DFT results

When Ge5 Si1 W3 (space group C2) (+1.8% shear strain between [001] and [010]) is calculated with LDA, the calculated E$_{g}$ is 0.00 eV.
When SiO$_{2}$ (silica) (space group Ibam) is calculated with r2SCAN, the orientationally averaged electronic relative permittivity ε$_{r}$,∞ is 2.343 and the n$_{∞}$ (orientational average) is 1.531. In experiments on SiO2 (quartz, P3121), the refractive index is 1.553 (at 589.3 nm, 293 K). In experiments on SiO2 (α-quartz, P3121), the electronic permittivity is 2.4.
We ran OFR2 on WPt5 (space group P-62m) (+3% uniaxial strain along [1-100], other dimensions held) and found that its N(E) within ~0.2 eV of E$_{F}$ is 1.096 states/eV per atom, its strain energy is 16.48 meV/atom and its axial stress under uniaxial loading (tensile positive) is 11.05 GPa.
We ran LDA+U on Al1 Cu2 In1 O16 W4 (space group C2) (remark: doubtful: it includes the strain energy of another functional's geometry) and found that its CuInW$_{2}$O$_{8}$–CuAlW$_{2}$O$_{8}$ mixing energy (C2/c endmembers as reference) is 18.73 meV/atom.
We ran optB88-vdW on Nb4AuAlC2 (space group P-6m2) (remark: doubtful: it includes the strain energy of another functional's geometry) and found that its formation energy per atom is -0.51 eV per atom.
When LiNbO3-type ZnSnO3 (space group R3c) (+1% biaxial strain in the (11-20) plane) is calculated with r2SCAN, the cell volume per atom is 11.4 Å³ per atom.
When Ba2 Bi1 O6 Sb1 (space group R-3) (on the lattice of Sr2BiSbO6) is calculated with HSE06 (remark: without LO-TO splitting), the maximum zone-center phonon frequency (no LO-TO splitting) is 754 cm^-1.
We ran HSE06 on CuAl3 (space group C2/c) and found that its formation energy per atom is -0.04 eV per atom.
We ran LDA on CsHBrI (space group Pm) and found that its bulk modulus B is 11 GPa.
We ran WC on Li3 Lu2 Sc1 Se6 (space group P-31m) and found that its formation energy per atom is -1.64 eV per atom.
When SbTe5 (space group P2/m) (+1% biaxial strain in the (001) plane) is calculated with r2SCAN, the maximum first-shell Sb–neighbour separation r$_{max}$ is 3.142 Å and the strain perpendicular to the (001) plane is -1.392 %.
When Ag1 Au1 In1 (space group R-3m) is calculated with HSE06, the N(E) within ~0.2 eV of E$_{F}$ is 0.313 states/eV per atom.